PBE predicts that a 2D slab of SbVS₄ has a formation energy per atom of -0.5 eV/atom.